Simulation summary

Compound; System; Method; Remark; Net Al growth per cycle (200 °C) [atoms/nm²]; Net Ni growth per cycle (200 °C) [atoms/nm²]
thermal ALD of Ni2Al3 on Al-terminated Ni2Al3(10-11) using NiCl2, Al(CH3)2Cl and H2 in sequence; doses: 10 Pa for 2 s then 100 Pa for 10 s then 100 Pa for 10 s, with 5 s purges; a mean-field microkinetic model on optB88-vdW//rev-vdW-DF2 (worse than guessing on published processes); "this model missed its lab check; growth may be false or begin too cold, as the functionals may put it too far downhill; growth from the precursor alone may be false; no growth of Ni2Al3, with solid C favoured; not yet steady"; 0.057; 0.055